Computed values

SiHMe3 adsorbed on 4H-SiC(0001), with one H on each top Si atom, coverage 1.02 per nm², intact
functional: RPBE-D3//r2SCAN+rVV10
remark: not checked against measurements
adsorption energy E$_{ads}$ (negative = exothermic): -0.30 eV